{"formula": "monoclinic MgAg2Al2", "sg": "C2/m", "xc": "HSE06 hybrid DFT", "volume per atom [Å3/atom]": 18}